compound & space group & theory & remark & formation energy from the elements [eV atom⁻¹] \\
\hline
Cd3 Pt2 Sr1 & P6/mmm, #191 & DFT-LDA & doubtful: it includes the strain energy of another functional's geometry & -0.44 \\